Calculations on La/Ta co-substituted Pca2₁ HfO₂ (La on 6.25% of cation sites, Ta on 6.25% of cation sites) (film orientation (001), biaxial strain 0%, alloy model: one Hf₂₈La₂Ta₂O₆₄ SQS, domain state: single, tensor axes: 1 = long axis, 3 = P direction from the fluorite reference) with r2SCAN+rVV10 yield a clamped-ion piezoelectric constant e33 of 0.62 C/m², an internal-strain part of the piezoelectric constant e33 of -2.18 C/m² and a clamped-ion elastic constant C33 of 445 GPa.

Calculations on an isolated 1.07 nm thick (100) slab of Cu in Fm-3m ([001] transport, 6 ML slab, 300 K) with RPBE on rescaled r2SCAN geometries (remark: not checked against measurements) yield a ballistic conductance per width (Fermi level shifted by -0.2 eV) of 13.5 G₀/nm, a ballistic conductance per width (Fermi level shifted by -0.1 eV) of 13.5 G₀/nm, a ballistic conductance per width (Fermi level shifted by +0.1 eV) of 14.2 G₀/nm and a ballistic conductance per width (Fermi level shifted by +0.2 eV) of 14.5 G₀/nm.

Calculations on HfCp(NMe2)3 adsorbed on TiN(111), with a full layer of O in the places of the next N (intact molecule, surface coverage 0.68 nm^-2) with r2SCAN+rVV10 (remark: not checked against measurements; an idealized termination; a bond of the surface opens) yield an adsorption energy (negative if bound) of -2.01 eV.

Calculations on an O atom (bonded to 2 Ga and 1 Zn; 3.53 Å from the defect) at an O vacancy (charge +2; the missing O was bonded to 1 In and 2 Ga; nearest metals In at 2.2 Å, Ga at 3.0 Å, Ga at 3.0 Å, Zn at 3.1 Å and Ga at 3.4 Å) in amorphous indium gallium zinc oxide with an atomic ratio of In:Ga:Zn = 1:1:2 with HSE06 on r2SCAN geometries (remark: such values missed their lab check; a learned potential made the glass) yield a quadrupole coupling C_Q of ¹⁷O of 4.78 MHz.